According to DFT (r2SCAN), In3GaGe4O14 [R-3m, No. 166] has a conduction-band effective mass of 0.22 m₀.
At the MS2 level, MgZn2P2 [P-3m1, No. 164] shows a conduction-band effective mass of 0.22 m₀.
At the HLE17 level, PbCd3TeSSe2 [Cm, No. 8] shows a conduction-band effective mass of 0.40 m₀.
According to r2SCAN-L, ZnInAsSe [R3m, No. 160] has a conduction-band effective mass of 0.05 m₀.
At the DFT-PBEsol level, Y2Na2S2TeSe [Amm2, No. 38] shows a conduction-band effective mass of 0.36 m₀.
According to DFT (r2SCAN), Mg2ZrO4 [Pbam, No. 55] has a conduction-band effective mass of 1.31 m₀.
According to mTASK, Rb2PbZn2S4 [C2/m, No. 12] has a conduction-band effective mass of 0.49 m₀.
At the DFT-PBEsol level, SrMg2F6 [P-31m, No. 162] shows a conduction-band effective mass of 0.53 m₀.
According to hybrid DFT (HSE06), LiYTe2 [P3m1, No. 156] has a conduction-band effective mass of 0.61 m₀.
According to rVV10, Li2PbGeTe2SSe [Cm, No. 8] (remark: doubtful) has a conduction-band effective mass of 0.37 m₀.
At the DFT-PBEsol level, LiHg2TlSe2S2 [C2, No. 5] (remark: doubtful: the gap is so narrow that the bands may be inverted) shows a conduction-band effective mass of 0.04 m₀.
At the DFT (r2SCAN) level, In2Al5P3As4 [R3m] shows a conduction-band effective mass of 0.34 m₀.
At the WC level, NaLuAs2O6 [R3, No. 146] shows a conduction-band effective mass of 0.69 m₀.
According to MS-PBEl, TaNiGa [F-43m, No. 216] (remark: doubtful: the gap is so narrow that the bands may be inverted) has a conduction-band effective mass of 0.23 m₀.
According to HLE16, Ba4SbSe2Br [I4/mmm, No. 139] has a conduction-band effective mass of 0.60 m₀.
According to MS-B86bl, Al5P4As [I-4m2, No. 119] (remark: doubtful) has a conduction-band effective mass of 0.35 m₀.